Crystal & Space group & System & Functional & Remark & Result \\
\hline
Pd4Te3SeBr8 & Cm & on the lattice of Pd4Te3SeI8 & EV93 & - & theoretical direct band gap 1.078 eV \\
layered lithium chromite & R-3m, No. 166 & [0001] axis strained uniaxially by +1.6% & HSE03 & not the ground state & magnetization M 0.75 μ_B/atom \\
ordered Hf$_{1.5}$Zr$_{0.5}$NTe & P3m1, No. 156 & - & r2SCAN & - & D$_{calc}$ 10.94 g/cc; mean distance to the closest neighbouring atom 2.456 Å; a 3.517 Å; lattice parameter c 12.90 Å; average nearest-neighbor distance at the 6-coordinate N site 2.303 Å \\
PbMg$_{4}$S$_{3}$Se$_{2}$ & I4mm, No. 107 & in the PbCd$_{4}$S$_{3}$Se$_{2}$ lattice & PBEsol & - & theoretical direct band gap 0.903 eV \\